Computed values

When a neutral Nb interstitial in Ta7NbC4 in P3m1 (48-atom cell) is calculated with r2SCAN, the maximum atomic displacement in the host lattice is 0.252 Å. When Liᵢ[0] in K₃CrO₈ in I4̄2m (24-atom cell) is calculated with r2SCAN, the maximum atomic displacement in the host lattice is 0.704 Å. We ran PBEsol on Va_Te[0] (site 3 of 4) in Ba₂GeTe₅ in Cm (32-atom cell) and found that its maximum atomic displacement in the host lattice is 0.419 Å. We ran r2SCAN on a neutral As vacancy in RbNaCuAs in P21/m (32-atom cell) and found that its maximum atomic displacement in the host lattice is 0.257 Å. When a neutral Cd interstitial in Cd5SeTe4 in I-4m2 (30-atom cell) is calculated with r2SCAN, the maximum atomic displacement in the host lattice is 0.128 Å. When a neutral O interstitial in Hf3CrAl2C2 in P3m1 (32-atom cell) is calculated with r2SCAN, the maximum atomic displacement in the host lattice is 0.101 Å. When a neutral F vacancy (site 1 of 6) in CaSb2F12 in C2 (45-atom cell) is calculated with rVV10, the maximum atomic displacement in the host lattice is 0.328 Å. We ran PBEsol on Oᵢ[0] in Ba₂CuTeO₆ in I4/mmm (30-atom cell) and found that its maximum atomic displacement in the host lattice is 0.586 Å. When Cdᵢ[0] in Cs₂CaCd₂O₄ in C2/m (27-atom cell) is calculated with HSE06, the maximum atomic displacement in the host lattice is 0.524 Å. We ran r2SCAN on Sn_Pd[0] in Sr₅Pd₂Sn in Fmmm (32-atom cell) and found that its maximum atomic displacement in the host lattice is 0.091 Å. We ran r2SCAN on Inᵢ[0] in YIn₃Te₄ in R3̄m (32-atom cell) and found that its maximum atomic displacement in the host lattice is 0.375 Å. When Oᵢ[0] in TiSiO₄ in P4̄2₁m (48-atom cell) is calculated with HSE06, the maximum atomic displacement in the host lattice is 0.970 Å. We ran HSE06 on Liᵢ[0] in Mg₂CoWO₆ in R3 (40-atom cell) and found that its maximum atomic displacement in the host lattice is 0.386 Å. When Nᵢ[0] in Ti₅Si in R32 (24-atom cell) is calculated with r2SCAN, the maximum atomic displacement in the host lattice is 0.248 Å. We ran r2SCAN on Va_Zn[0] in Mg₄Zn₃ in R3̄ (28-atom cell) and found that its maximum atomic displacement in the host lattice is 0.231 Å. When Asᵢ[0] in In₂Al₃PAs₄ in P1 (30-atom cell) is calculated with PBEsol, the maximum atomic displacement in the host lattice is 1.247 Å. We ran r2SCAN+rVV10 on Snᵢ[0] in TlSnCl₃ in P1̄ (30-atom cell) and found that its maximum atomic displacement in the host lattice is 0.855 Å. We ran PBEsol on Krᵢ[0] in Hf₄AuC₂S in P6̄m2 (32-atom cell) and found that its maximum atomic displacement in the host lattice is 1.809 Å. When a neutral As interstitial in Te3As4 in C2/m (42-atom cell) is calculated with rev-vdW-DF2, the maximum atomic displacement in the host lattice is 0.326 Å. When a neutral Cs interstitial in anti-CdCl2-type Cs2O in R-3m (36-atom cell) is calculated with PBEsol, the maximum atomic displacement in the host lattice is 1.462 Å. When Hᵢ[0] in In₅P₂As₂Sb in Cm (30-atom cell) is calculated with r2SCAN, the maximum atomic displacement in the host lattice is 0.479 Å. When Cᵢ[0] in Ca₄HfNb₃N₈ in R3̄m (32-atom cell) is calculated with r2SCAN, the maximum atomic displacement in the host lattice is 0.557 Å. We ran HSE06 on Hᵢ[0] in BaZrSiO₅ in C2/c (32-atom cell) and found that its maximum atomic displacement in the host lattice is 0.197 Å. We ran HSE06 on Liᵢ[0] in RbGeSbBr₆ in P312 (27-atom cell) (remark: doubtful: the cell's symmetry or starting geometry may have kept it from a lower structure) and found that its maximum atomic displacement in the host lattice is 0.453 Å.